DD-r²SCAN run on 4H-SiC, complex of Al substituting for Si and a Si vacancy defect, at the h site of Si and the k site of Si, spin moment 3 μB in charge state -2 and 2 μB in charge state -3 (remark: the spin is unsure; the pair isn't bound at some charges; from an extrapolated curve; such barriers missed their lab check, and real ones can be far lower) finished: ΔEb for electron capture, q = -2 (classical, from potential energy curves along the configuration coordinate) = 0.04 eV
DFT-HSE06 run on interstitial H near the interface of Al2O3 on Al0.25Ga0.75N(0001), 5.0 Å into the Al0.25Ga0.75N from interface 2, the N face, (000-1), of Al0.25Ga0.75N against Al2O3, bonded to 1 N at charge +1, bonded to 2 Al + 1 Ga at charge -1 (remark: one site in one model) finished: integrated spin density in charge state 0 = 1 μ_B, q_IAO(H), charge state 0 = 0.04 e, largest local magnetic moment by Hirshfeld analysis, on H, charge state 0 = 0.34 μ_B
HISS run on alpha-Al2O3 (R-3c), Au on Al's site, net spin 1 μB at charge -1 and 0 μB at charge -2 finished: ΔQ (-1/-2) = 6.26 amu^½ Å, ΔR_max between charge states -1 and -2 = 0.42 angstrom
B3LYP-D4/C-PCM with no outer waters run on aqueous [Co(C2H8N2)(OH)(H2O)3]²⁺, octahedral, singlet, ligand bound by 2 amine N; ligand, in any protonation state: ethylenediamine finished: Co–N(amine) bond length = 1.928 angstrom, r(Co-OH) = 1.847 angstrom, shortest bond distance between cobalt and an aqua ligand = 1.980 angstrom, longest Co–OH2 bond length = 1.994 angstrom
r²SCAN+rVV10 run on clean Ru(0001), band of the bend of CH bonded to two C and Ru (the 4th highest in wavenumber of 4 such; 2 modes per cell) at the reacting site after the step Cu(acac)2 → Cu(acac)* + acac*, supercell cross-section 1.0 nm² (remark: not checked against measurements; the product may have lower forms) finished: IR intensity per cell with the field normal to the surface = 4.6 km/mol
r²SCAN+rVV10 run on (110)-oriented GaP surface, otherwise free of adsorbates, reaction CH3* + H* → CH4(g) (recombinative desorption) at two top atoms that face each other across a trough (Ga-CH3 and P-H), slab area 1.25 nm² per cell (remark: its k-points omit Γ, so the gap may be too wide) finished: E_LUMO of the reacted slab vs. vacuum (any gas-phase product removed) = -3.92 eV
DFT-r2SCAN run on AlAs (F-43m), As on Al's site at the Al core of the 30° Shockley partial, Burgers vector 1/6⟨112⟩, line along ⟨110⟩, glide plane (111), core structure: glide set, with its core atoms paired along the line, one defect per 16.1 Å of line finished: d_min(As–X) in bulk, X = any neighboring atom, charge state +1 = 2.55 angstrom, Löwdin atomic charge on As in the bulk (q = +1) = 0.25 e, Hirshfeld magnetic moment of As in the bulk in charge state +1 = 0.07 μ_B
optB86b-vdW on r²SCAN geometries run on Ti5Si3 (P63/mcm), Nb impurity, Δμi ≤ 0 and vacancy E_f ≥ 0 as the only bounds on the rich limits, no limits from other compounds (remark: the same calculation in r2SCAN missed its lab check) finished: Q (V_Ti mechanism, equilibrium, Ti-rich, from the most stable site) = 5.81 eV, Q (V_Ti mechanism, equilibrium, Si-rich, from the most stable site) = 4.57 eV
RPBE//r²SCAN+rVV10 run on hydroxyl-terminated hexagonal La2O3(0001) with a surface OH density of 10.0 nm⁻², reaction OH* + aniline → NHPh* + H2O (surface group's replacement), periodic surface cell, 1.20 nm² (remark: not checked against measurements; a higher saddle may lie on the way; the barrier may be largely the molecule's release from another site; the product isn't quite the equation's; the saddle covers only part of the step; the saddle may be that of another motion) finished: apparent barrier referenced to separated reactants = 1.20 eV, barrier for the back reaction of the adsorbed products = 0.25 eV
HSE06//r²SCAN+rVV10 run on restructured a-Si3N4 bearing F and NH, with 5.2 HF nm⁻² adsorbed, reaction HF(g) → HF(surface, split or whole), 1.16 nm^2 surface supercell (remark: not checked against measurements; a rebuilt layer, which a real surface needn't reach; its edge-sharing tetrahedra may be unusually reactive; one patch of a glass that a learned potential made) finished: mean differential reaction energy over the range from zero to this coverage = -1.79 eV, average reaction energy from 3.4 per nm² to this coverage = -0.93 eV
r²SCAN on PBEsol geometries run on Rh (Fm-3m), iodine atoms randomly occupying rhodium lattice sites, defect-to-lattice-site ratio 2.9:100 finished: g(EF), electronic density of states per atom at the Fermi level = 1.2 states/(eV atom)
ωB97X-D3(BJ) run on gaseous Ni(dmae)2⁺, doublet, cation of: bis(2-dimethylaminoethoxo)nickel finished: Ni Hirshfeld charge = 0.37 e, Hirshfeld charge on each 2-dimethylaminoethoxo ligand = 0.32 e, Hirshfeld spin population on the Ni atom = 0.70, Hirshfeld spin population on each 2-dimethylaminoethoxo ligand = 0.15
rev-vdW-DF2 run on clean GaN(10-10), ordered monolayer of the carboxylic acid C3H6O2 (R-COOH → RCOO* + H*, R = ethyl, H* on a surface anion), molecular coverage 3.04 nm⁻², 1 per periodic cell finished: average number of bonds to the surface = 2 per molecule, mean bonding distance between oxygen in the molecule and gallium in the surface = 1.99 angstrom
LAK on r²SCAN geometries run on amorphous InGaZnO4 generated with a cooling rate of 3 K/ps, Ga atom (bonded to 4 O; 3.78 Å from the defect) at an O vacancy (charge 0; the missing O was bonded to 2 In and 1 Ga; nearest metals In at 1.4 Å, In at 2.3 Å, Ga at 2.4 Å, In at 3.1 Å and Zn at 3.2 Å) (remark: such values missed their lab check; a learned potential made the glass) finished: C_Q(⁷¹Ga) = 19.3 MHz
DFT-r2SCAN run on additional molybdenum atom in the amorphous Ge2As3Se5 matrix, q = +4, EF = Eg/2 above the VBM, average of the lowest-energy sites of all cells (remark: not checked against measurements; a learned potential made the glass; charge or spin leaves the guest in some cells; the guest binds to a flaw of the glass in some cells) finished: formation energy in the Mo-rich limit (bulk Mo reference) = 3.19 eV, solution energy relative to a free Mo atom = -2.43 eV
optB88-vdW//rev-vdW-DF2 run on reaction HfCpCl3(g) → 1/4 HfC(s) + 7/2 C(s) + 3/4 HfCl4(g) + 5/4 CH4(g) (remark: this method missed its lab check, putting depositions too far uphill) finished: reaction energy without zero-point or thermal corrections = -1.45 eV, reaction free energy ΔG(T = 200 °C, pi = 1 bar for each gas) = -2.01 eV, reaction free energy ΔG(T = 300 °C, pi = 1 bar for each gas) = -2.11 eV, reaction free energy ΔG(T = 400 °C, pi = 1 bar for each gas) = -2.20 eV